Computed values

crystal & system & theory & remark & mean adsorption energy per F atom (F taken from gaseous HF minus ½ H2, negative if exothermic) [eV] \\
\hline
atomic F adlayer on the Al-terminated Al3Ti(110) surface & 5.7 F atoms/nm² & rev-vdW-DF2 & this method missed its lab check on pure metals & -1.60 \\
atomic F adlayer on the Si-terminated ZrSi2(021) surface & axes c < a < b, 4.9 F atoms/nm² & RPBE on rescaled rev-vdW-DF2 geometries & the same calculation in rev-vdW-DF2 missed its lab check on pure metals & -1.08 \\
a layer of atomic F on the Sc-terminated ScSi(010) surface & axes c < a < b, 5.2 F atoms/nm² & r2SCAN+rVV10 on rescaled rev-vdW-DF2 geometries & the same calculation in rev-vdW-DF2 missed its lab check on pure metals & -2.26 \\
a layer of atomic F on the Si-terminated tetragonal WSi2(112) surface & 9.7 F atoms/nm² & RPBE on rescaled rev-vdW-DF2 geometries & the same calculation in rev-vdW-DF2 missed its lab check on pure metals; metastable, as a structure with another adatom moved lies lower & -1.04 \\
a layer of atomic F on the Rh(100) surface & 5.2 F atoms/nm² & BEEF-vdW on rescaled rev-vdW-DF2 geometries & the same calculation in rev-vdW-DF2 missed its lab check on pure metals & -0.12 \\
F/CoSi(100) with Co/Si termination, F present as an atomic layer & 5.1 F atoms/nm² & RPBE on rescaled rev-vdW-DF2 geometries & the same calculation in rev-vdW-DF2 missed its lab check on pure metals; the clean slab may be magnetic & -0.91 \\